Simulation summary

[LC-ωPBE-D3(BJ)/SMD//B3LYP-D4 with no outer waters] aqueous conversion of [Cd(SO4)(OH)(H2O)3]⁻ (distorted trigonal bipyramidal, singlet, ligand bound by 1 sulfuryl O) to [Cd(SO4)(OH)(H2O)2]⁻ (tetrahedral, singlet, ligand bound by 1 sulfuryl O), balanced by liquid water; ligand, in any protonation state: sulfate (remark: not checked against measurements): standard Gibbs energy change at 25 °C = -1.8 kJ/mol
[ωB97M-V/SMD//B3LYP-D4 with no outer waters] aqueous conversion of [Ge(HPO4)(H2PO4)(OH)3(H2O)]²⁻ (octahedral, singlet, ligand bound by 2 phosphoryl O, protonated at phosphoryl O ×3) to [Ge(HPO4)(H2PO4)(OH)3]²⁻ (trigonal bipyramidal, singlet, ligand bound by 2 phosphoryl O, protonated at phosphoryl O ×3), balanced by liquid water; ligand, in any protonation state: phosphate (remark: not checked against measurements): standard Gibbs energy change at 25 °C = -12.2 kJ/mol